DFT results

## In₃Al₃P₄As₂ (space group P3m1, trigonal)
GFN1-xTB (tight binding) results
frequency of the lowest Γ-point optical mode (negative values denote imaginary frequencies): 20.47 1/cm

## LuAlSi₂ (space group P3̄m1, trigonal)
PBEsol results
density: 5.853 g/cm³
mean NN distance: 2.546 Å
unit-cell parameter a: 4.103 Å
c: 10.05 Å
average distance from the Lu site to its 12 nearest neighbors: 3.028 Å

## Zr₅Al₃ (space group I4/mcm, tetragonal), uniaxially strained by -2.25% along [001]
EAM (force field) results
average volume per atom: 21 Å³/atom

## Ni₃AuSn₂ (space group P6/mmm, hexagonal), 67% unlike-species pairs, P6/mmm ordering
rSCAN results
density of states N(E) averaged over approximately EF ± 0.4 eV: 0.654 states/eV per atom